First-principles data

Formula	Space group	Functional	Volume per atom [Å³/atom]
Pd3NbZr4	P4/mmm	PET-MAD-S 1.6 (machine-learned potential)	19.1
CrCuBaTeS2	P21/m	SevenNet-0 (machine-learned potential)	24.0
LiIn2BiSeS	Imm2	r²SCAN+D3(BJ)	28.0
IrRu3	Imm2	PBEsol	13.5